First-principles data

AlH2(acac) surface species on the (110) facet of Mo, acac: acetylacetonate
functional: rev-vdW-DF2
remark: this method missed its lab check on binding energies; some starts fell apart, so it may be short-lived
harmonic free energy of adsorption at 10 Pa (200 °C): -2.06 eV
harmonic free energy of adsorption at 10 Pa (300 °C): -1.74 eV
harmonic free energy of adsorption at 10 Pa (400 °C): -1.43 eV

Ru(acac)2(CO)2 adsorbed on Ru(0001), acac: acetylacetonate
functional: rev-vdW-DF2
remark: this method missed its lab check on binding energies
harmonic free energy of adsorption at 10 Pa (200 °C): -1.28 eV
harmonic free energy of adsorption at 10 Pa (300 °C): -0.92 eV
harmonic free energy of adsorption at 10 Pa (400 °C): -0.57 eV

adsorbed CH3C(CH2)CH3 on the Mo–Si-terminated t-MoSi2(110) surface (t = tetragonal)
functional: rev-vdW-DF2
remark: this method missed its lab check on binding energies
harmonic free energy of adsorption at 10 Pa (200 °C): 0.22 eV
harmonic free energy of adsorption at 10 Pa (300 °C): 0.51 eV
harmonic free energy of adsorption at 10 Pa (400 °C): 0.80 eV

cyclo[CH2CH2CH2CH2CH2] adsorbed on Si-terminated C49-TiSi2(021) (axes a < c < b)
functional: r2SCAN+rVV10//rev-vdW-DF2
remark: the same calculation in rev-vdW-DF2 missed its lab check on binding energies
harmonic free energy of adsorption at 10 Pa (200 °C): 0.75 eV
harmonic free energy of adsorption at 10 Pa (300 °C): 0.98 eV
harmonic free energy of adsorption at 10 Pa (400 °C): 1.20 eV

adsorbed CH2CHI on Ir(111)
functional: r2SCAN+rVV10//rev-vdW-DF2
remark: the same calculation in rev-vdW-DF2 missed its lab check on binding energies; some starts fell apart, so it may be short-lived
harmonic free energy of adsorption at 10 Pa (200 °C): -0.85 eV
harmonic free energy of adsorption at 10 Pa (300 °C): -0.57 eV
harmonic free energy of adsorption at 10 Pa (400 °C): -0.30 eV

adsorbed cyclo[CH(SiH3)CHCHCHCH] on the Ru/Si-terminated CsCl-type RuSi(110) surface
functional: optB88-vdW//rev-vdW-DF2
remark: the same calculation in rev-vdW-DF2 missed its lab check on binding energies
harmonic free energy of adsorption at 10 Pa (200 °C): -0.66 eV
harmonic free energy of adsorption at 10 Pa (300 °C): -0.35 eV
harmonic free energy of adsorption at 10 Pa (400 °C): -0.04 eV

Al(N(CH3)2)2Br adsorbed on Al-terminated Al3Ti(110)
functional: RPBE//rev-vdW-DF2
remark: the same calculation in rev-vdW-DF2 missed its lab check on binding energies
harmonic free energy of adsorption at 10 Pa (200 °C): 0.27 eV
harmonic free energy of adsorption at 10 Pa (300 °C): 0.59 eV
harmonic free energy of adsorption at 10 Pa (400 °C): 0.91 eV

adsorbed H2O2 on Rh(111)
functional: rev-vdW-DF2
remark: this method missed its lab check on binding energies; some starts fell apart, so it may be short-lived
harmonic free energy of adsorption at 10 Pa (200 °C): 0.47 eV
harmonic free energy of adsorption at 10 Pa (300 °C): 0.69 eV
harmonic free energy of adsorption at 10 Pa (400 °C): 0.91 eV

Al(CH3CH(CH2)CH3)2(dmap) adsorbed on Al/Ni-terminated NiAl(110), dmap: 1-dimethylamino-2-propoxide
functional: optB88-vdW//rev-vdW-DF2
remark: the same calculation in rev-vdW-DF2 missed its lab check on binding energies
harmonic free energy of adsorption at 10 Pa (200 °C): -0.52 eV
harmonic free energy of adsorption at 10 Pa (300 °C): -0.21 eV
harmonic free energy of adsorption at 10 Pa (400 °C): 0.10 eV

Ni(CH2CHCH2)Cp adsorbed on Si-terminated NiSi2(111)
functional: optB88-vdW//rev-vdW-DF2
remark: the same calculation in rev-vdW-DF2 missed its lab check on binding energies
harmonic free energy of adsorption at 10 Pa (200 °C): -0.42 eV
harmonic free energy of adsorption at 10 Pa (300 °C): -0.14 eV
harmonic free energy of adsorption at 10 Pa (400 °C): 0.15 eV

AlI adsorbed on Al/Rh-terminated RhAl(110)
functional: RPBE//rev-vdW-DF2
remark: the same calculation in rev-vdW-DF2 missed its lab check on binding energies
harmonic free energy of adsorption at 10 Pa (200 °C): -1.44 eV
harmonic free energy of adsorption at 10 Pa (300 °C): -1.20 eV
harmonic free energy of adsorption at 10 Pa (400 °C): -0.95 eV

Hacac adsorbed on Al-terminated θ-CuAl2(001), Hacac: acetylacetone (enol)
functional: optB88-vdW//rev-vdW-DF2
remark: the same calculation in rev-vdW-DF2 missed its lab check on binding energies
harmonic free energy of adsorption at 10 Pa (200 °C): -0.66 eV
harmonic free energy of adsorption at 10 Pa (300 °C): -0.35 eV
harmonic free energy of adsorption at 10 Pa (400 °C): -0.05 eV